First-principles data

formula  space group  method  result
bismuth indium sulfide Bi2In3S7  Cmc21, No. 36  r²SCAN+rVV10  rms displacement at 298 K (S, a) 0.134 Å; rms displacement at 298 K (S, b) 0.127 Å; rms displacement at 298 K (S, c) 0.141 Å
Cu2HgSnSeS3  Cm, No. 8  DFT-r2SCAN  rms displacement at 298 K (Sn, a) 0.100 Å; rms displacement at 298 K (Sn, b) 0.102 Å; rms displacement at 298 K (Sn, c) 0.097 Å; rms displacement at 298 K (Se, a) 0.105 Å; rms displacement at 298 K (Se, b) 0.112 Å; rms displacement at 298 K (Se, c) 0.111 Å
barium bismuth gallium oxide BaBi2Ga2O7  C2, No. 5  DFT-r2SCAN  rms displacement at 298 K (Ba, a) 0.112 Å; rms displacement at 298 K (Ba, b) 0.119 Å; rms displacement at 298 K (Ba, c) 0.108 Å; rms displacement at 298 K (Bi, a) 0.101 Å; rms displacement at 298 K (Bi, b) 0.103 Å; rms displacement at 298 K (Bi, c) 0.105 Å
KNaTeO3·3H2O  P31c  DFT-r2SCAN  rms displacement at 298 K (K, c) 0.134 Å; rms displacement at 298 K (K, perpendicular to c) 0.144 Å; rms displacement at 298 K (Na, c) 0.131 Å; rms displacement at 298 K (Na, perpendicular to c) 0.125 Å; rms displacement at 298 K (H, c) 0.181 Å; rms displacement at 298 K (H, perpendicular to c) 0.171 Å
magnesium rhodium iridium oxide MgRh2IrO6  R3, No. 146  DFT-r2SCAN  rms displacement at 298 K (O, c) 0.069 Å; rms displacement at 298 K (O, perpendicular to c) 0.064 Å
Cd2Zn2Te3Se  C2  r²SCAN+rVV10  rms displacement at 298 K (Te, a) 0.119 Å; rms displacement at 298 K (Te, b) 0.116 Å; rms displacement at 298 K (Te, c) 0.116 Å; rms displacement at 298 K (Se, a) 0.110 Å; rms displacement at 298 K (Se, b) 0.115 Å; rms displacement at 298 K (Se, c) 0.115 Å
Cu2ZnSiSe2S2  C2, No. 5  DFT-r2SCAN  rms displacement at 298 K (S, a) 0.087 Å; rms displacement at 298 K (S, b) 0.091 Å; rms displacement at 298 K (S, c) 0.091 Å
zinc tin diarsenide (ZnSnAs2)  P-4m2, No. 115  r²SCAN+rVV10  rms displacement at 298 K (Zn, c) 0.119 Å; rms displacement at 298 K (Zn, perpendicular to c) 0.116 Å; rms displacement at 298 K (Sn, c) 0.107 Å; rms displacement at 298 K (Sn, perpendicular to c) 0.097 Å; rms displacement at 298 K (As, c) 0.103 Å; rms displacement at 298 K (As, perpendicular to c) 0.100 Å
SrCl2·6H2O  P321, No. 150  r²SCAN+rVV10  rms displacement at 298 K (Sr, c) 0.107 Å; rms displacement at 298 K (Sr, perpendicular to c) 0.126 Å; rms displacement at 298 K (O, c) 0.172 Å; rms displacement at 298 K (O, perpendicular to c) 0.146 Å; rms displacement at 298 K (H, c) 0.233 Å; rms displacement at 298 K (H, perpendicular to c) 0.195 Å
SrRuSbO6  P312  DFT-r2SCAN  rms displacement at 298 K (O, c) 0.094 Å; rms displacement at 298 K (O, perpendicular to c) 0.086 Å
Cu2CdSiSe3S  Cm, No. 8  DFT-r2SCAN  rms displacement at 298 K (Si, a) 0.090 Å; rms displacement at 298 K (Si, b) 0.090 Å; rms displacement at 298 K (Si, c) 0.088 Å; rms displacement at 298 K (Se, a) 0.103 Å; rms displacement at 298 K (Se, b) 0.098 Å; rms displacement at 298 K (Se, c) 0.104 Å
indium aluminum sulfide InAl4S7  Pmn21, No. 31  DFT-r2SCAN  rms displacement at 298 K (S, a) 0.114 Å; rms displacement at 298 K (S, b) 0.120 Å; rms displacement at 298 K (S, c) 0.117 Å
α-lead(II) orthovanadate  -  DFT-r2SCAN  rms displacement at 298 K (Pb, a) 0.123 Å; rms displacement at 298 K (Pb, b) 0.131 Å; rms displacement at 298 K (Pb, c) 0.133 Å; rms displacement at 298 K (V, a) 0.088 Å; rms displacement at 298 K (V, b) 0.102 Å; rms displacement at 298 K (V, c) 0.093 Å
silver tantalum fluoride AgTa2F12  P-1, No. 2  r²SCAN+rVV10  rms displacement at 298 K (F, a) 0.165 Å; rms displacement at 298 K (F, b) 0.159 Å; rms displacement at 298 K (F, c) 0.163 Å
BaAg2SnSe3S  P1  r²SCAN+rVV10  rms displacement at 298 K (S, a) 0.130 Å; rms displacement at 298 K (S, b) 0.110 Å; rms displacement at 298 K (S, c) 0.122 Å
BGGS (BaGa2GeS6)  P1, No. 1  DFT-r2SCAN  rms displacement at 298 K (Ba, a) 0.151 Å; rms displacement at 298 K (Ba, b) 0.155 Å; rms displacement at 298 K (Ba, c) 0.149 Å; rms displacement at 298 K (Ga, a) 0.107 Å; rms displacement at 298 K (Ga, b) 0.102 Å; rms displacement at 298 K (Ga, c) 0.099 Å